With HSE06, we obtain for TiW2NbO8 (space group Imm2) (remark: doubtful: it includes the strain energy of another functional's geometry) an E_f of -2.33 eV/atom.
Calculations on the (100) surface of FrCdP (space group P4/nmm) (11.2 Å film) with HSE06 yield an electron affinity (EA) of 2.54 eV.
Calculations on titanium orthosilicate (space group P6_3mc) with HSE06 (remark: doubtful: the cell and its end members may not have kept one structure) yield a ΔH_mix relative to SiO2 (P63/mmc) and TiO2 (P63/mmc) of 0.039 meV/atom.
With HSE06, we obtain for a neutral Y vacancy (site 2 of 3) in Se5SiY5 (space group P-1) (33-site supercell, all Δμ = 0 relative to the elemental phases) (remark: doubtful: it includes the strain energy of another functional's geometry) a defect formation energy of 3.52 eV.
Calculations on delta-Al3Pd2 with PBEsol yield an E_f of -0.79 eV/atom.
With PET-OMAD-S (machine-learned potential), we obtain for AuCaCuGe2 (space group I-4m2) an atomic volume of 18.5 Å3/atom.
With HSE06, we obtain for the (100) surface plane of B2NP (space group Pmn2_1) (4.3 Å thick) an average nearest-neighbor distance of 1.592 Å, a separation of the film's two opposite outermost atomic planes of 3.527 Å and a closest atom–atom distance of 1.438 Å.
With r2SCAN, we obtain for a Te-on-As substitution in As2B3InP2 (space group Amm2) (1 of 18 replaced) a cell parameter a of 3.517 Å, a unit-cell edge length b of 7.217 Å, a length of lattice vector c of 10.31 Å, an average of the 3 shortest interatomic distances from the doping site of 2.333 Å and a relative variation of the volume per atom of 1.011 %.